{"compound": "(001) K2NiF4-type barium orthoplumbate surface", "method": "r2SCAN+rVV10", "ionization energy [eV]": 4.09}
{"compound": "YKO2", "space_group": "R-3m, no. 166", "method": "r²SCAN", "volume [Å³/atom]": 16.0}
{"compound": "Pd3Ag/Pt(111) (ε = −1.5%, T = 120 °C)", "method": "VASP (RPBE)", "energy of the most favorable exchange with the second layer [eV]": 0.03, "metal–CO stretching frequency for on-top CO [cm^-1]": 444, "atop CO C-O stretch [cm^-1]": 2058}
{"compound": "GdHSe", "space_group": "P-6m2, no. 187", "method": "r²SCAN", "calculated minimum direct band gap [eV]": 2.53}
{"compound": "Al3Ga2Ge3Te4", "space_group": "Pmn21, no. 31", "method": "r2SCAN+rVV10", "depth of the highest occupied state below the vacuum level in an isolated layer [eV]": 4.84, "ΔE_vac across an isolated layer [eV]": 0.16, "calculated band gap increase from bulk to freestanding monolayer [eV]": 0.00, "2D magnetization M_2D of a freestanding layer [μB per nm²]": 0}
{"compound": "(112) InAu surface", "space_group": "Cmcm, no. 63", "method": "r2SCAN+rVV10", "work function [eV]": 4.36}
{"compound": "(100) δ-uranic oxide surface", "method": "r2SCAN+rVV10", "ionization energy [eV]": 7.08}
{"compound": "Mg2PoTe", "space_group": "R-3m", "system": "(10-11) surface", "method": "r2SCAN+rVV10", "surface energy per unit area [J/m²]": 0.47}
{"compound": "TiC/2.2 nm HfO2/0.4 nm SiO2 gate stack with 1 Sc in the cap plane, 3 vacancies in the oxygen plane, 4 vacancies in the contact plane, and 1 N and 2 O in the second plane", "method": "GGA-PBE", "ideal work of adhesion [J/m²]": 8.14}
{"compound": "(101) DyCaSi surface", "space_group": "Pnma, no. 62", "method": "r²SCAN", "work function [eV]": 2.79}
{"compound": "(11-21) TlRhTb surface", "space_group": "P-62m, no. 189", "method": "RPBE", "C adsorption energy (RPBE) [eV]": 2.74}
{"compound": "Si: the Si(001) surface with 2 Ge and 3 H added, structure fbc635", "method": "r²SCAN", "energy relative to the initial configuration [eV]": -0.29}
{"compound": "Mg2TlH2F7", "space_group": "Amm2, no. 38", "method": "r2SCAN+rVV10", "total magnetic moment per atom [μB/atom]": 0.00}
{"compound": "MoLiO3Cl", "space_group": "P21/m, no. 11", "method": "HSE06", "calculated E_gap [eV]": 2.26}
{"compound": "AlThGeSi", "space_group": "Cmcm, no. 63", "method": "r²SCAN", "formation energy per atom [eV/atom]": -0.43}
{"compound": "PbSnB2O6", "space_group": "R-3, no. 148", "method": "r²SCAN", "hydrogenic donor binding energy [meV]": 57.18, "donor Bohr radius [Å]": 9.1, "static permittivity ε_s in the screened Coulomb potential of a point charge": 14.4}